formula	symmetry	functional	elongation of the equilibrium shape	flatness of the equilibrium shape	share of the equilibrium shape on its main form of face [%]	mean surface energy of the equilibrium shape [J/m²]	formation energy of a 5 nm particle [eV per atom]	sphericity of the equilibrium shape
Zr2AlC MAX phase	-	r²SCAN	1.15	1	42	1.87	-0.485	0.94
Ca2Pd2Sn	C2/c	r2SCAN+rVV10	1.03	1	17	1.061	-0.624	0.96